compound, space group, method, result
ReK₂N₃, "Cmcm, #63", HSE06, computed least direct gap 1.39 eV
TlBaInThTe5, Cmc21, r²SCAN+rVV10, density 6.63 g/cm³; energy above competing phases 38 meV/atom; cohesive energy 4.03 eV/atom